Relaxed structures from a DFT study of Mg on Al's site near the interface of amorphous Al2O3 on amorphous InGa3Zn2O8

They can include metastable forms and reference structures, such as a clean host or a free molecule. Learned potentials proposed many of the starting structures, and made any amorphous part.

A periodic cell (Al51Ga30In10MgO158Zn20, charge +1), relaxed in r2SCAN:
270
Lattice="11 0 0 0 11 0 0 0 25.3497" pbc="T T T"
Ga 8.342 3.897 0.225
O 7.853 9.377 0.22
O 0.261 9.902 0.275
In 2.489 3.907 0.447
Zn 7.563 0.329 0.703
Zn 3.581 0.685 0.685
O 5.586 7.205 0.72
Ga 5.522 5.233 0.948
Ga 9.572 9.083 0.926
Ga 3.424 7.349 0.989
O 8.944 5.455 1.145
O 5.777 3.19 1.203
O 3.669 5.476 1.152
In 10.976 6.186 1.248
O 1.501 7.727 1.184
O 8.961 2.813 1.606
O 2.975 2.292 1.679
Zn 10.908 2.857 1.704
O 3.286 10.094 1.708
O 0.351 0.977 1.769
Zn 1.432 9.712 1.887
O 8.986 10.553 2.127
O 6.276 0.349 2.173
O 0.789 4.45 2.314
O 9.867 7.792 2.33
Ga 6.049 2.093 2.609
O 6.02 5.506 2.773
Zn 8.3 6.401 2.751
O 3.928 7.821 2.766
O 7.265 8 3.072
Ga 10.284 0.366 3.171
Zn 8.685 3.687 3.26
Ga 5.628 7.287 3.285
Ga 3.863 9.851 3.422
Ga 2.834 2.006 3.46
In 7.303 10.013 3.454
O 0.386 9.825 3.601
O 0.967 6.71 3.848
O 4.659 2.541 3.852
O 7.29 2.451 3.938
Zn 4.799 4.576 3.894
Ga 10.728 8.059 3.955
O 2.89 0.334 4.121
Ga 1.281 4.807 4.06
O 10.03 1.868 4.279
O 8.746 5.247 4.291
Zn 2.812 7.125 4.308
O 5.435 9.755 4.366
O 1.764 2.938 4.587
O 3.124 5.202 4.655
O 8.701 10.683 4.902
O 2.975 8.896 5.034
O 5.193 7.202 5.125
Zn 1.627 10.322 5.104
Ga 8.343 1.533 5.205
Ga 5.523 2.446 5.537
O 5.939 4.255 5.603
O 10.113 8.014 5.661
Zn 10.733 2.933 5.847
O 0.557 4.717 5.814
Ga 4.66 8.835 5.931
O 6.687 1.135 6.083
In 7.858 4.984 6.198
Zn 4.866 5.853 6.395
O 8.788 2.872 6.509
In 2.487 3.885 6.503
Zn 10.803 6.331 6.616
O 4.076 2.427 6.709
In 9.192 9.595 6.675
O 0.644 10.314 6.714
O 4.613 10.425 6.96
O 7.181 9.16 7.229
Ga 6.385 10.806 7.356
O 0.984 2.507 7.45
O 9.247 5.71 7.485
O 1.378 7.061 7.51
O 6.388 5.977 7.627
Zn 1.595 0.669 7.662
O 3.693 5.09 7.728
O 4.31 8.023 7.735
Ga 0.924 8.766 7.787
O 8.914 0.291 8.027
Ga 4.492 1.904 8.414
In 8.098 2.229 8.503
O 10.181 8.939 8.513
Ga 3.944 9.752 8.621
O 6.175 1.154 8.677
Zn 2.985 6.735 8.654
O 3.191 0.7 8.806
In 6.269 7.794 8.757
Ga 5.517 4.81 8.933
O 2.144 9.421 8.951
O 7.198 3.994 9.141
Ga 0.42 2.738 9.229
Zn 8.846 5.158 9.27
O 4.548 3.275 9.632
O 5.539 9.663 9.628
O 0.304 0.864 9.698
O 9.718 3.228 9.653
Ga 9.661 10.889 9.716
O 1.664 3.955 9.858
O 4.956 6.299 9.912
O 7.892 7.222 9.949
Ga 9.597 7.892 9.921
O 10.281 6.245 10.248
Zn 1.978 10.99 10.264
Zn 6.361 0.214 10.526
O 8.269 0.963 10.521
O 2.403 6.974 10.696
Ga 3.145 3.312 10.813
O 9.812 9.466 10.99
In 0.944 5.501 11.172
O 2.535 1.664 11.416
O 3.02 9.86 11.382
In 9.144 2.535 11.697
Zn 7.801 6.32 11.739
Ga 4.345 6.453 11.667
O 5.387 1.049 11.996
O 3.555 4.695 11.988
Ga 2.239 8.368 11.98
O 0.131 3.564 12.068
O 8.317 4.477 12.169
O 6.032 6.918 12.369
Zn 3.787 0.181 12.518
Ga 1.149 1.384 12.668
O 10.365 1.052 12.779
Ga 9.821 9.13 12.836
O 3.519 7.523 13.034
O 8.471 7.859 12.955
O 1.185 3.198 13.095
O 0.564 5.932 13.136
O 0.681 8.563 13.065
Ga 6.22 1.822 13.393
O 8.062 1.974 13.543
Ga 6.69 8.229 13.532
O 2.124 0.199 13.61
O 6.028 3.646 13.634
Zn 4.175 4.193 13.701
Al 7.762 4.186 13.827
O 6.522 10.03 13.781
Mg 10.952 4.381 13.997
Al 0.715 7.208 14.262
O 9.662 10.039 14.436
Ga 9.418 0.931 14.547
O 9.275 3.988 14.734
O 7.425 5.714 14.759
Al 3.744 7.534 14.853
O 4.179 5.699 15.012
O 5.505 1.354 15.093
O 5.727 7.641 15.111
O 3.376 9.331 15.14
Al 2.03 10.496 15.206
O 2.079 6.836 15.267
O 10.317 7.296 15.328
Al 6.463 10.832 15.322
O 3.246 3.365 15.354
Al 5.838 5.83 15.647
O 0.913 4.254 15.739
Al 8.745 6.499 15.739
O 10.583 1.963 15.772
Al 2.537 5.138 15.794
O 8.054 0.383 15.931
Al 1.414 2.537 15.981
Al 9.928 9.013 15.953
O 0.66 9.687 16.041
O 2.242 1.004 16.09
Al 4.759 2.684 16.122
O 8.259 8.222 16.12
Al 9.651 3.502 16.421
O 5.79 4.13 16.447
O 5.747 9.812 16.543
Al 6.594 8.227 16.773
Al 4.085 9.367 16.793
O 8.036 2.846 17.049
O 8.947 5.184 16.964
O 4.066 7.645 17.02
O 6.666 6.378 17.206
Al 7.269 4.429 17.408
Al 7.964 1.173 17.522
O 4.341 1.963 17.647
O 2.616 5.289 17.56
O 2.893 10.226 17.632
O 1.586 2.617 17.827
Al 1.148 9.642 17.787
Al 2.723 1.041 17.954
Al 2.887 6.965 18.131
O 10.24 9.139 18.117
O 10.336 3.464 18.166
O 1.439 7.966 18.217
O 6.549 0.587 18.366
Al 1.273 4.375 18.389
O 9.414 0.829 18.482
O 6.895 8.54 18.503
O 0.946 0.253 18.597
Al 10.948 1.831 18.608
O 0.165 5.735 18.555
Al 9.502 5.073 18.948
Al 7.294 6.84 18.97
Al 10.801 7.444 18.955
O 7.539 4.801 19.117
O 9.046 6.878 19.092
Al 5.181 1.56 19.214
Al 9.52 10.266 19.359
Al 6.415 10.034 19.469
O 4.721 9.367 19.596
O 3.436 0.963 19.678
O 3.494 6.793 19.76
O 6.013 2.905 20.136
O 1.943 4.273 20.093
O 5.994 6.448 20.117
O 8.034 10.146 20.239
O 0.522 1.927 20.289
Al 1.052 0.17 20.5
Al 6.184 4.701 20.55
O 5.727 0.457 20.645
Al 4.933 7.85 20.597
O 2.158 9.758 20.591
O 9.855 4.704 20.665
O 0.252 7.495 20.669
Al 3.841 10.49 20.686
O 10.509 10.339 20.783
Al 3.004 5.519 20.854
Al 1.374 3.053 21.278
O 4.421 4.603 21.402
Al 6.624 1.805 21.494
Al 1.782 8.167 21.537
O 6.303 8.686 21.482
Al 0.104 5.835 21.553
O 3.654 8.207 21.869
Al 7.681 9.608 21.896
O 8.309 2.357 21.957
O 7.243 4.885 22.035
O 1.859 6.272 21.952
Al 8.927 4.219 22.137
O 1.071 0.419 22.291
O 2.746 2.458 22.273
O 0.477 4.01 22.41
O 3.964 10.931 22.498
Al 10.685 10.194 22.608
Al 4.188 3.401 22.685
O 9.156 9.069 22.722
O 7.165 0.133 22.842
O 9.821 6.039 22.764
O 5.679 2.465 22.852
O 0.875 8.84 23.036
Al 2.543 0.832 23.066
Al 6.63 5.775 23.448
O 5.059 6.402 23.41
Al 8.518 1.403 23.465
Al 4.264 7.919 23.474
Al 5.436 10.82 23.525
Al 9.299 7.483 23.553
O 10.002 0.491 23.883
O 9.297 3.748 23.932
O 7.625 7.13 24.029
Al 0.062 3.973 24.086
O 5.46 9.145 24.104
O 4.083 3.499 24.443
O 2.943 8.035 24.628
O 2.132 0.562 24.717
Al 5.736 2.599 24.777
O 6.677 4.595 24.829
Al 1.112 8.397 24.781
O 5.151 0.87 24.906
O 7.561 1.932 24.87
O 0.95 5.176 24.999
O 10.322 7.706 24.989
O 0.534 2.603 25.095
Al 6.633 8.211 25.067
Al 0.424 0.759 25.246

A periodic cell (Al51Ga30In10MgO158Zn20, charge +1), relaxed in r2SCAN:
270
Lattice="11 0 0 0 11 0 0 0 25.3497" pbc="T T T"
Ga 8.343 3.89 0.224
O 7.853 9.378 0.22
O 0.256 9.902 0.272
In 2.487 3.915 0.439
Zn 7.554 0.325 0.711
Zn 3.573 0.702 0.688
O 5.606 7.199 0.747
Ga 5.524 5.23 0.946
Ga 9.569 9.086 0.923
Ga 3.409 7.348 0.993
O 8.937 5.451 1.143
O 5.77 3.186 1.206
O 3.669 5.479 1.153
In 10.965 6.187 1.243
O 1.492 7.729 1.185
O 8.968 2.808 1.601
O 2.964 2.308 1.681
Zn 10.916 2.864 1.698
O 3.28 10.112 1.711
O 0.349 0.982 1.758
Zn 1.431 9.72 1.88
O 8.978 10.554 2.134
O 6.271 0.348 2.182
O 0.78 4.462 2.318
O 9.859 7.792 2.322
Ga 6.041 2.092 2.614
Zn 8.293 6.408 2.748
O 6.02 5.503 2.774
O 3.919 7.839 2.755
O 7.259 8.009 3.086
Ga 10.28 0.383 3.159
Zn 8.688 3.688 3.251
Ga 5.619 7.29 3.252
Ga 3.861 9.878 3.422
Ga 2.821 2.03 3.462
In 7.302 10.019 3.473
O 0.376 9.837 3.584
O 0.973 6.729 3.848
O 7.285 2.459 3.935
O 4.651 2.551 3.856
Zn 4.79 4.582 3.886
Ga 10.722 8.069 3.944
O 2.881 0.359 4.119
Ga 1.27 4.831 4.062
O 10.03 1.882 4.269
O 8.751 5.25 4.278
Zn 2.819 7.144 4.316
O 5.426 9.808 4.385
O 1.752 2.957 4.595
O 3.121 5.212 4.655
O 8.689 10.706 4.925
O 2.965 8.927 5.019
O 5.159 7.239 5.095
Zn 1.606 10.338 5.078
Ga 8.342 1.553 5.201
Ga 5.51 2.467 5.542
O 5.938 4.27 5.598
O 10.099 8.047 5.639
Zn 10.737 2.955 5.848
O 0.56 4.744 5.824
Ga 4.644 8.877 5.925
O 6.689 1.182 6.115
In 7.866 5.006 6.186
Zn 4.882 5.88 6.36
O 8.798 2.885 6.498
In 2.483 3.927 6.501
Zn 10.813 6.386 6.619
O 4.057 2.451 6.715
In 9.197 9.628 6.696
O 0.676 10.374 6.716
O 4.571 10.484 6.967
O 7.169 9.218 7.223
O 1.442 7.109 7.441
Ga 6.346 10.843 7.363
O 0.989 2.525 7.475
O 9.268 5.713 7.461
Zn 1.706 0.718 7.583
O 6.401 6.03 7.582
O 3.716 5.122 7.719
O 4.325 8.083 7.713
Ga 0.953 8.804 7.767
O 8.954 0.317 8.095
Ga 4.495 1.965 8.429
O 10.203 8.833 8.402
In 8.072 2.259 8.48
Zn 3.026 6.799 8.604
Ga 3.942 9.791 8.637
O 6.157 1.183 8.695
In 6.297 7.837 8.73
O 3.184 0.783 8.851
Ga 5.504 4.865 8.898
O 2.139 9.505 8.95
O 7.166 4.029 9.094
Ga 0.373 2.761 9.233
Zn 8.825 5.209 9.249
O 4.522 3.337 9.637
O 9.671 3.276 9.607
O 5.537 9.695 9.625
Ga 9.611 10.998 9.821
O 0.26 0.962 9.893
O 1.575 3.988 9.914
O 4.978 6.384 9.852
O 7.918 7.21 9.899
Ga 9.614 7.92 9.879
O 10.303 6.275 10.229
Zn 1.962 0.071 10.27
Zn 6.286 0.254 10.566
O 8.196 1.057 10.563
O 2.445 7.143 10.628
Ga 3.108 3.373 10.803
O 9.8 9.489 10.899
In 1.034 5.649 11.083
O 3.03 10.015 11.422
O 2.478 1.811 11.546
Ga 4.373 6.586 11.596
In 9.11 2.628 11.662
Zn 7.871 6.42 11.749
O 3.501 4.861 11.843
Ga 2.269 8.497 11.972
O 5.362 1.084 12.056
O 8.348 4.56 12.175
O 6.061 6.98 12.335
O 0.049 3.004 12.39
Zn 3.633 0.44 12.597
Ga 0.865 1.379 12.559
O 10.196 0.499 12.75
Ga 9.861 9.401 12.818
O 8.517 7.995 12.897
O 3.535 7.584 12.993
O 0.66 8.518 12.984
O 0.619 5.768 13.054
Ga 6.272 1.832 13.415
Zn 4.311 4.32 13.465
Ga 6.744 8.259 13.532
O 1.893 0.269 13.592
O 8.136 2.106 13.614
O 6.077 3.651 13.604
Al 7.796 4.207 13.82
O 6.579 10.06 13.794
Mg 0.023 4.189 13.889
Al 0.685 7.123 14.127
O 3.001 3.009 14.19
Ga 9.386 0.82 14.57
O 9.616 9.937 14.598
O 9.335 4.303 14.786
O 7.348 5.693 14.757
Al 3.727 7.541 14.812
O 4.149 5.635 14.967
O 5.542 1.347 15.11
O 5.705 7.628 15.09
O 3.353 9.368 15.086
O 2.059 6.829 15.159
Al 1.948 10.476 15.152
O 10.36 7.188 15.268
Al 6.463 10.81 15.343
O 3.247 3.286 15.647
O 0.972 4.189 15.614
Al 8.83 6.31 15.614
O 10.541 2.015 15.652
Al 5.793 5.816 15.657
Al 2.499 5.172 15.752
O 8.026 0.399 15.946
Al 1.388 2.476 15.987
Al 9.952 8.857 15.989
O 2.196 0.935 16.115
O 8.295 8.036 16.125
O 0.678 9.599 16.06
Al 4.872 2.615 16.188
Al 9.629 3.531 16.411
O 5.78 4.107 16.463
O 5.751 9.763 16.538
Al 6.634 8.169 16.75
Al 4.068 9.352 16.734
O 3.98 7.623 16.935
O 8.022 2.854 17.021
O 8.912 5.183 17.034
O 6.564 6.339 17.253
Al 7.245 4.447 17.43
Al 7.966 1.183 17.529
O 2.561 5.287 17.522
O 4.345 1.912 17.678
O 2.922 10.179 17.673
O 1.565 2.586 17.827
Al 1.168 9.607 17.79
Al 2.716 0.989 17.963
O 10.337 3.44 18.14
Al 2.873 6.95 18.122
O 10.227 9.095 18.125
O 1.424 7.935 18.25
O 6.551 0.585 18.366
Al 1.259 4.354 18.398
O 9.416 0.814 18.479
O 6.911 8.53 18.482
O 0.946 0.221 18.601
Al 10.949 1.812 18.624
O 0.144 5.71 18.575
Al 9.476 5.061 18.966
Al 7.281 6.833 18.977
Al 10.781 7.422 18.982
O 7.522 4.766 19.145
Al 5.169 1.534 19.25
O 9.028 6.857 19.151
Al 6.419 10.025 19.433
Al 9.515 10.238 19.355
O 4.746 9.338 19.624
O 3.419 0.933 19.703
O 3.51 6.763 19.737
O 1.957 4.247 20.084
O 6 6.437 20.14
O 5.997 2.884 20.156
O 8.024 10.115 20.237
O 0.525 1.908 20.296
Al 1.059 0.145 20.501
Al 6.183 4.684 20.561
Al 4.948 7.829 20.623
O 2.157 9.726 20.598
O 5.73 0.433 20.651
O 9.852 4.666 20.675
O 0.237 7.475 20.692
Al 3.84 10.454 20.698
Al 3.009 5.505 20.843
O 10.505 10.328 20.78
Al 1.384 3.034 21.279
O 4.422 4.596 21.411
Al 6.62 1.781 21.509
Al 1.775 8.143 21.545
O 6.303 8.638 21.549
Al 0.102 5.809 21.561
O 1.862 6.252 21.941
O 3.651 8.176 21.874
Al 7.673 9.589 21.901
O 8.303 2.341 21.959
O 7.237 4.87 22.048
Al 8.913 4.196 22.141
O 1.076 0.398 22.29
O 2.754 2.439 22.273
O 0.497 4.003 22.41
O 3.966 10.906 22.507
Al 10.682 10.181 22.606
Al 4.189 3.392 22.69
O 9.156 9.059 22.723
O 7.16 0.124 22.845
O 9.822 6.017 22.775
O 5.676 2.453 22.861
O 0.872 8.827 23.038
Al 2.546 0.814 23.066
O 5.055 6.39 23.447
Al 8.518 1.395 23.471
Al 6.63 5.77 23.455
Al 4.267 7.911 23.482
Al 5.435 10.806 23.54
Al 9.3 7.471 23.551
O 10.005 0.487 23.88
O 9.299 3.725 23.929
O 7.628 7.121 24.038
Al 0.061 3.972 24.081
O 5.451 9.137 24.131
O 4.082 3.495 24.445
O 2.939 8.03 24.632
O 2.13 0.558 24.717
Al 5.735 2.593 24.781
O 6.679 4.584 24.831
Al 1.107 8.393 24.782
O 5.148 0.865 24.913
O 7.558 1.923 24.874
O 0.945 5.178 24.996
O 10.319 7.702 24.988
O 0.54 2.604 25.089
Al 6.638 8.203 25.076
Al 0.421 0.76 25.238

A periodic cell (Al51Ga30In10MgO158Zn20, charge +1), relaxed in r2SCAN:
270
Lattice="11 0 0 0 11 0 0 0 25.3497" pbc="T T T"
Ga 8.353 3.888 0.216
O 7.846 9.385 0.225
O 0.268 9.912 0.261
In 2.489 3.919 0.434
Zn 7.546 0.336 0.709
Zn 3.582 0.712 0.693
O 5.606 7.198 0.752
Ga 9.573 9.101 0.916
Ga 5.525 5.227 0.956
Ga 3.419 7.349 0.992
O 8.946 5.448 1.147
O 5.758 3.19 1.204
O 3.671 5.479 1.159
In 10.973 6.195 1.244
O 1.502 7.738 1.188
O 8.974 2.808 1.597
O 0.354 0.992 1.749
O 2.966 2.316 1.684
Zn 10.919 2.874 1.679
O 3.291 10.111 1.703
Zn 1.437 9.734 1.872
O 8.982 10.566 2.126
O 6.269 0.366 2.186
O 0.782 4.464 2.314
O 9.857 7.805 2.313
Ga 6.039 2.11 2.621
Zn 8.299 6.42 2.74
O 6.018 5.503 2.784
O 3.923 7.835 2.762
O 7.26 8.011 3.084
Ga 10.283 0.397 3.15
Zn 8.694 3.707 3.235
Ga 5.622 7.29 3.266
Ga 3.866 9.877 3.416
Ga 2.821 2.04 3.464
In 7.3 10.022 3.457
O 0.381 9.85 3.578
O 0.959 6.73 3.835
O 7.289 2.49 3.928
O 4.647 2.567 3.864
Zn 4.78 4.601 3.901
Ga 10.721 8.084 3.928
O 2.894 0.364 4.11
Ga 1.26 4.831 4.06
O 10.03 1.883 4.276
O 8.748 5.262 4.275
Zn 2.8 7.149 4.306
O 5.43 9.791 4.376
O 1.75 2.962 4.601
O 3.107 5.224 4.667
O 8.67 10.716 4.913
O 2.965 8.924 5.013
O 5.179 7.226 5.113
Zn 1.618 10.352 5.071
Ga 8.329 1.565 5.188
Ga 5.484 2.482 5.557
O 5.917 4.284 5.618
O 10.075 8.049 5.611
Zn 10.725 2.96 5.85
O 0.535 4.75 5.814
Ga 4.643 8.862 5.919
O 6.668 1.19 6.091
In 7.846 5.01 6.17
Zn 4.856 5.897 6.403
O 8.779 2.893 6.499
In 2.469 3.954 6.508
Zn 10.781 6.394 6.594
O 4.036 2.463 6.731
In 9.163 9.62 6.668
O 0.689 10.38 6.706
O 4.553 10.47 6.945
O 7.136 9.222 7.213
Ga 6.322 10.852 7.331
O 1.424 7.095 7.409
O 0.99 2.565 7.486
O 9.232 5.733 7.457
Zn 1.667 0.745 7.589
O 6.375 6.013 7.635
O 4.3 8.061 7.721
Ga 0.954 8.796 7.73
O 3.685 5.138 7.752
O 8.966 0.309 8.058
O 10.193 8.8 8.335
Ga 4.466 1.963 8.445
In 8.069 2.244 8.476
Ga 3.92 9.791 8.612
O 6.139 1.184 8.674
Zn 2.962 6.793 8.661
In 6.248 7.849 8.742
O 3.168 0.754 8.84
Ga 5.487 4.864 8.937
O 2.132 9.454 8.948
O 7.147 4.004 9.148
Ga 0.386 2.776 9.25
Zn 8.768 5.181 9.225
O 4.497 3.341 9.646
O 9.673 3.266 9.606
O 5.49 9.698 9.633
O 0.283 0.954 9.818
Ga 9.576 7.938 9.817
Ga 9.637 10.981 9.78
O 4.943 6.362 9.938
O 7.862 7.308 9.91
O 1.572 4.006 9.976
Zn 1.932 0.01 10.244
O 10.131 6.258 10.281
Zn 6.29 0.245 10.54
O 8.207 1.024 10.505
O 2.245 7.082 10.593
O 9.89 9.471 10.842
Ga 3.123 3.405 10.857
In 0.871 5.628 11.1
O 2.517 1.807 11.531
O 2.942 9.993 11.46
In 9.097 2.569 11.655
Ga 4.58 6.455 11.741
Zn 8.072 6.458 11.735
Ga 2.297 8.394 11.93
O 5.376 1.083 12.032
O 3.64 4.762 12.016
O 8.514 4.569 12.216
O 0.059 2.951 12.337
O 6.243 6.88 12.431
Ga 0.917 1.341 12.5
Zn 3.672 0.4 12.552
O 10.346 0.381 12.681
Ga 9.991 9.415 12.789
O 3.655 7.581 12.924
O 8.624 8.043 12.881
O 0.746 8.49 13.049
O 0.445 5.769 13.075
Ga 6.359 1.735 13.401
O 8.195 1.729 13.446
O 6.239 3.588 13.551
Zn 4.425 4.14 13.624
Ga 6.866 8.274 13.554
O 1.994 0.413 13.663
Mg 10.79 4.163 13.769
Al 7.817 4.341 13.815
O 6.595 10.065 13.804
Al 0.688 7.084 14.182
Ga 9.374 0.749 14.575
O 9.683 9.921 14.593
O 9.209 3.886 14.763
O 7.517 5.808 14.776
Al 3.792 7.533 14.766
O 4.348 5.739 14.888
O 2.15 6.679 15.045
O 5.589 1.358 15.1
O 5.826 7.703 15.116
O 3.377 9.334 15.062
Al 2.01 10.47 15.138
O 3.523 3.383 15.207
O 1.224 3.948 15.259
O 10.397 7.221 15.374
Al 6.469 10.816 15.358
Al 2.791 5.058 15.634
O 10.535 1.862 15.742
Al 5.928 5.9 15.661
Al 8.828 6.479 15.824
O 8.04 0.347 15.985
Al 1.266 2.262 16.006
Al 10.023 8.931 16.038
O 2.327 0.922 16.116
Al 4.866 2.679 16.122
O 0.739 9.643 16.083
O 8.346 8.175 16.215
O 0.295 4.446 16.319
O 5.852 4.166 16.423
Al 9.62 3.477 16.463
O 5.74 9.8 16.57
Al 4.076 9.33 16.728
Al 6.665 8.252 16.794
O 3.998 7.598 16.887
O 8.906 5.146 17.021
O 8.007 2.805 17.098
O 6.654 6.411 17.25
O 2.602 5.226 17.4
Al 7.268 4.395 17.458
Al 7.97 1.136 17.562
O 4.361 1.983 17.648
O 2.957 10.168 17.686
O 1.515 2.556 17.772
Al 1.217 9.602 17.825
Al 2.762 0.994 17.965
Al 2.881 6.89 18.047
O 10.273 9.093 18.135
Al 1.216 4.349 18.245
O 1.445 7.898 18.203
O 10.232 3.384 18.288
O 6.544 0.57 18.393
O 9.419 0.758 18.507
O 6.927 8.556 18.53
O 0.975 0.222 18.613
O 0.148 5.695 18.613
Al 10.921 1.789 18.679
Al 9.484 5.026 19.003
Al 7.296 6.843 18.99
Al 10.804 7.408 18.973
O 9.044 6.85 19.119
Al 5.188 1.557 19.225
O 7.519 4.785 19.158
Al 9.519 10.198 19.383
Al 6.421 10.037 19.487
O 4.747 9.346 19.634
O 3.458 0.95 19.679
O 3.525 6.738 19.666
O 1.966 4.22 19.984
O 6.008 6.449 20.145
O 6.01 2.896 20.15
O 0.541 1.882 20.327
O 8.034 10.121 20.277
Al 1.062 0.13 20.52
Al 6.177 4.696 20.565
Al 4.942 7.83 20.61
O 2.176 9.727 20.588
O 5.73 0.448 20.668
O 9.831 4.688 20.718
O 0.23 7.495 20.685
Al 3.856 10.476 20.695
Al 2.999 5.481 20.76
O 10.518 10.306 20.795
Al 1.41 3.059 21.235
O 4.413 4.601 21.386
Al 6.613 1.798 21.508
Al 1.781 8.134 21.532
Al 0.1 5.817 21.559
O 6.295 8.651 21.552
O 1.871 6.237 21.874
O 3.649 8.146 21.861
Al 7.673 9.584 21.93
O 8.298 2.337 21.967
O 7.231 4.873 22.056
O 2.763 2.437 22.246
Al 8.895 4.179 22.153
O 1.089 0.364 22.31
O 0.537 4.015 22.392
O 3.966 10.903 22.508
Al 10.691 10.165 22.62
Al 4.183 3.407 22.679
O 9.16 9.057 22.744
O 9.861 6.029 22.809
O 7.161 0.114 22.871
O 5.675 2.471 22.858
O 0.878 8.801 23.037
Al 2.553 0.826 23.066
Al 8.512 1.377 23.473
Al 6.633 5.771 23.466
O 5.057 6.379 23.455
Al 4.268 7.899 23.473
Al 5.433 10.799 23.544
Al 9.309 7.472 23.57
O 10.006 0.486 23.882
O 9.311 3.735 23.922
O 7.631 7.123 24.045
Al 0.076 3.995 24.058
O 5.446 9.129 24.132
O 4.076 3.499 24.437
O 2.945 8.022 24.628
O 2.143 0.583 24.721
Al 5.733 2.602 24.775
O 6.686 4.584 24.838
Al 1.116 8.39 24.784
O 5.154 0.869 24.912
O 7.561 1.935 24.872
O 0.955 5.193 24.992
O 10.322 7.714 25.004
O 0.543 2.621 25.075
Al 6.635 8.204 25.081
Al 0.429 0.773 25.228
